Calculated properties

Compound  Case  Theory  Entropy change of the reaction at 298 K and 1 bar [J/(mol K)]  Zero-point energy correction to the reaction enthalpy [kJ mol⁻¹]
abstraction Hf(CH3O)4(g) + H(g) → Hf(CH3O)3(HCHO)(g) + H2(g)  -  ωB97X-D3(BJ)  53.4  -12.1
gas-phase silylation Ti(N(CH3)2)3Cp + SiH4 → Ti(N(CH3)2)3(SiH3) + CpH  -  ωB97X-D3(BJ)  48.3  1.9
gas-phase ligand exchange Ir(acac)(cod) + BH3 → IrH(cod) + BH2OC(CH3)(CHC(CH3)(O))  acac: acetylacetonate, cod: 1,5-cyclooctadiene  ωB97X-D3(BJ)  38.6  10.2
gas-phase addition pathway from OsO4 + H2O to OsO3(OH)2  -  ωB97X-D3(BJ)  -134.3  12.0